Hf6MoSi4V in No. 12 / r²SCAN+rVV10 (remark: doubtful: it includes the strain energy of another functional's geometry) / enthalpy of formation: -0.48 eV per atom